First-principles data

We ran HSE06 on r2SCAN geometries on an O atom (bonded to 1 Ga and 3 Zn at 1.92 to 2.13 Å) in amorphous InGaZnO4 cooled from the melt at 270 K/ps (undefected host, quenched structure no. 5) (remark: such values missed their lab check; a learned potential made the glass) and found that its nuclear quadrupole coupling constant C_Q of ¹⁷O is 1.31 MHz.